Calculated properties

cubic SrTiO3 (space group Pm-3m), molybdenum at an interstitial site (Mo_i), with the pure elements as reservoirs
functional: rev-vdW-DF2 with HSE06 band edges
remark: a lower state may be missing; an unsure finite-size correction; not checked against measurements
formation energy with Fermi level in mid gap: 1.58 eV
most stable charge with Fermi level in mid gap: 6 e

2H-WSe2 (space group P63/mmc), oxygen at an interstitial site (O_i), with the pure elements as reservoirs
functional: rev-vdW-DF2 with HSE06 band edges
remark: a lower state may be missing; not checked against measurements
formation energy with Fermi level in mid gap: -0.49 eV
most stable charge with Fermi level in mid gap: 0.00 e